Calculated properties

IrPdSi (P4/nmm) | HSE06 | D(E) averaged from about 0.2 eV below to about 0.2 eV above EF 0.486 states/eV per atom
Xe (Fm-3m), at 2 GPa | HSE06+D3 | calculated lowest direct band-gap energy E_dir 7.532 eV | hole effective mass mh* harmonically averaged over directions 1.000 m_0; vs observed: Xe (solid, Fm-3m) at ambient pressure: band gap 9.28 eV (exciton absorption spectrum)
PtCo3Al4 (Im-3m) | PBEsol+SOC | D(E) averaged from about 0.2 eV below to about 0.2 eV above EF 0.474 states/eV per atom | largest atomic spin magnetic moment 0.462 μ_B | highest atom-resolved orbital moment mL in absolute value 0.017 μ_B
Ag7Tl (Fm-3m, No. 225) | HSE06 (remark: without LO-TO splitting) | top zone-centre optical mode 149 cm^-1
Ir7RhNi2 (P3m1, No. 156), +3% strain applied along the [0001] axis | optB86b-vdW (remark: doubtful: the average over energy may be far from the value at the Fermi level itself, and can even change the other way) | D(E) averaged from about 0.2 eV below to about 0.2 eV above EF 1.496 states/eV per atom
SiZrGe2O8 (P-42m, No. 111) | r2SCAN | average volume per atom 9.9 Å³ per atom
Pd3In2Sn3 (R-3m), at 20 GPa | PBEsol | average volume per atom 17.1 Å³ per atom
Fe2Mg2OTe3 (P-4m2, No. 115), parallel spin alignment | N12 | magnetic moment per atom 0.64 μB per atom